First-principles data

MgCdZn4O6 (R3, rhombohedral) by HSE06@PBE → calculated band gap 2.69 eV